{"formula": "hexagonal VNbLi2Se4", "sg": "P-6m2", "xc": "vdW-DF3-opt1", "electron effective mass m* [m_e]": 1.03}
{"formula": "Zn3STeSe", "sg": "Cc", "xc": "DFT-PBEsol", "electron effective mass m* [m_e]": 0.11}
{"formula": "trigonal SnAlO3", "sg": "P-31m", "xc": "DFT-HSE06", "electron effective mass m* [m_e]": 0.36}
{"formula": "monoclinic Pb6SSe5", "sg": "C2/m", "xc": "DFT (LDA)", "remark": "doubtful: the gap is so narrow that the bands may be inverted", "electron effective mass m* [m_e]": 0.11}
{"formula": "orthorhombic Cd2Mg2RbKCs2Sb4", "sg": "Fmm2", "xc": "DFT-HSE06", "electron effective mass m* [m_e]": 0.17}
{"formula": "monoclinic GaCuOS", "sg": "P2_1/c", "xc": "r2SCAN+rVV10", "electron effective mass m* [m_e]": 0.18}
{"formula": "tetragonal HgCd2S2Te", "sg": "I-4m2", "xc": "r2SCAN+D4", "electron effective mass m* [m_e]": 0.07}
{"formula": "rhombohedral CaSrNI", "sg": "R-3m", "xc": "DFT-r2SCAN", "electron effective mass m* [m_e]": 0.53}
{"formula": "orthorhombic HgCd3SSe3", "sg": "Amm2", "xc": "DFT-r2SCAN", "electron effective mass m* [m_e]": 0.06}
{"formula": "monoclinic SnGeSi8", "sg": "Cm", "xc": "DFT-r2SCAN", "electron effective mass m* [m_e]": 0.26}
{"formula": "rhombohedral B4PAsSb2", "sg": "R3m", "xc": "DFT-r2SCAN", "electron effective mass m* [m_e]": 0.31}
{"formula": "cubic perovskite CdCsCl3", "xc": "DFT-PBEsol", "electron effective mass m* [m_e]": 0.24}
{"formula": "tetragonal CaSrSO", "sg": "I4_1md", "xc": "DFT-PBEsol", "electron effective mass m* [m_e]": 0.47}
{"formula": "orthorhombic Sb4S3Se3", "sg": "Pmc2_1", "case": "isolated sheet, 1 layer thick", "xc": "GLLB-SC", "electron effective mass m* [m_e]": 0.24}
{"formula": "Th2S2SeH2", "sg": "R-3m", "case": "sheet, 1 layer", "xc": "HSEsol", "electron effective mass m* [m_e]": 0.53}
{"formula": "triclinic Zn4Mg2S5Se", "sg": "P1", "xc": "DFT-PBEsol", "electron effective mass m* [m_e]": 0.19}